| Formula | Symmetry | Case | Functional | DOS near EF (about ±0.4 eV) [states/eV per atom] |
|---|---|---|---|---|
| MoPt7 | I4/mmm | neutral Pt vacancy (next to 12 Pt), 40-atom cell | DFT (PBEsol) | 1.141 |